DFT results

LaAgAs (P63/mmc) | DFT (r2SCAN) | La 5d contribution to N(E_F) in states per eV per La atom: 1.83 | La 4f contribution to N(E_F) in states per eV per La atom: 0.13 | Ag 4d contribution to N(E_F) in states per eV per Ag atom: 0.070 | As 4s contribution to N(E_F) in states per eV per As atom: 0.008 | As 4p contribution to N(E_F) in states per eV per As atom: 0.12
CaNb2F11 (Ibam) | DFT (r2SCAN) | Ca 3d contribution to N(E_F) in states per eV per Ca atom: 0.005 | Nb 4d contribution to N(E_F) in states per eV per Nb atom: 0.43 | F 2p contribution to N(E_F) in states per eV per F atom: 0.023